First-principles data

Task: estimate the r²SCAN+rVV10 result for CdSn2Br6 [C2/m].
Answer: E_f -1.10 eV atom⁻¹

Q: What does rMS-RPBEl give for WAlO4 [Cmmm] (-3% uniaxial strain along [001])?
A: The calculated VBM–CBM gap is 0.00 eV.